{"formula": "Nd6Mg3O2N2Se6F2", "sg": "P-1", "xc": "r2SCAN", "energy of formation [eV/atom]": -2.46}
{"formula": "GdAlO3", "sg": "Pnma", "xc": "r²SCAN+U ΔSCF, scaled to measurement", "remark": "in a strongly distorted host", "estimated energy of Ce³⁺'s lowest 4f-5d absorption [eV]": 3.38}
{"formula": "Mo₃Nb₂O₁₄", "sg": "#166", "xc": "HSE06", "energy of formation [eV/atom]": -2.18}
{"formula": "Cu15B16HSe31S", "sg": "P1", "xc": "r²SCANh", "net moment [μB/atom]": 0.00}
{"formula": "Cu₁₁As", "sg": "#123", "xc": "r2SCAN", "shear modulus [GPa]": 47, "Young's modulus [GPa]": 128}
{"formula": "VF₄", "sg": "#14", "xc": "r²SCAN+rVV10", "bulk modulus [GPa]": 29}
{"formula": "Pt7RhO15F", "sg": "P31", "xc": "B3LYP", "density [g/cm³]": 11.72, "energy above competing phases [meV/atom]": 118}
{"formula": "ordered Ta₀.₅Nb₀.₅N", "sg": "#44", "case": "(013)-oriented surface", "xc": "r2SCAN", "surface energy [J/m2]": 3.06}
{"formula": "Ti₁₉C₁₆O₄", "sg": "#164", "case": "(0001)-oriented surface", "xc": "r2SCAN", "surface energy [J/m2]": 0.04}
{"formula": "Ba₉Na₁₃K₅O₁₈", "sg": "#157", "xc": "r²SCAN+rVV10", "shear modulus [GPa]": 29, "Young's modulus [GPa]": 72}
{"formula": "TaTi₃N₄", "sg": "#166", "xc": "r2SCAN", "density [g/cm³]": 8.08, "energy above competing phases [meV/atom]": 81, "cohesive energy [eV/atom]": 6.86, "states at Fermi level [per eV per atom]": 0.42}
{"formula": "NiCu11Ge3Sb", "sg": "P21/m", "case": "(101) surface, no spin", "xc": "r2SCAN", "surface energy [J/m2]": 0.99}
{"formula": "Cu2ZnSiSe3S", "sg": "Cm", "xc": "r2SCAN", "density [g/cm³]": 5.02, "energy above competing phases [meV/atom]": 10, "cohesive energy [eV/atom]": 3.59}
{"formula": "Zr₅C₄", "sg": "#166", "xc": "r2SCAN", "density [g/cm³]": 6.39, "energy above competing phases [meV/atom]": 51, "cohesive energy [eV/atom]": 7.45, "states at Fermi level [per eV per atom]": 0.36}
{"formula": "HgCu₂GeTe₂S₂", "sg": "#42", "xc": "r2SCAN", "net moment [μB/atom]": 0.00}
{"formula": "Al₃Ir₃Ge₄", "sg": "#229", "xc": "r2SCAN", "net moment [μB/atom]": 0.00}